Computed values

compound; space group; functional; elastic Debye temperature θD [K]
Sn2Ge4Se2Te3S; Cm; MACE-MPA-0 (machine-learned potential); 171.6
Ga2In2As2PSb; P2; PBEsol; 269.9
Rb2GeAs2; Ibam; PBEsol; 157.0
MoFeIr2; I-4m2; PBEsol; 468.0
HgMgNa2F6; R3; LDA; 300.1
InAl2BSb4; P3m1; PBEsol; 253.9
Pd3La2; Immm; r2SCAN; 149.5
HgCaF4; P4/mmm; PET-OMAD-S (machine-learned potential); 206.9
AlGa3P2N2; Amm2; PBEsol; 510.9
Zn2InZr; I-4m2; PBEsol; 238.9
InAuPd; Imma; r2SCAN; 229.8
ZnCu2Au; P4/mmm; PBEsol; 273.5
Sr2N2Cl; C2/c; r2SCAN; 319.0
Ag3Cu2; Immm; PBEsol; 249.3
Hf2LiN3; P-3m1; PBEsol; 451.4
Na2AcYTe2S2; P2/m; PET-OMat-S (machine-learned potential); 215.2
Cd3Mg2S3Se2; R3m; BLYP; 239.4
K2SiH6 (potassium hexahydridosilicate); P-3m1; PBEsol; 415.4
SrLiBi; P63/mmc; optB88-vdW; 229.9
CaLaSi2; Cmcm; PBEsol; 369.1
SnZnSe; P3m1; PBEsol; 236.0
Al3Zn2Mg; Cmmm; r2SCAN; 393.5
AlIr2Mo; P4/mmm; PBEsol; 464.6
InGeSn4Te6; C2/m; PET-OMat-S (machine-learned potential); 187.9
CGe2Si7; R3m; PBEsol; 529.2
TlCs3F4; R3m; PBEsol; 142.0
Ag2CaTe2; P-3m1; PBEsol; 168.5
Cd6S5Se; P3m1; PBEsol; 211.7
Rh2ZrHfP2; R3m; PBEsol; 345.1
MoWZrN2; Cc; PBEsol; 505.5
SnNi5; C2/m; PBEsol; 399.5
Nb2TiB4; Immm; PBEsol; 897.4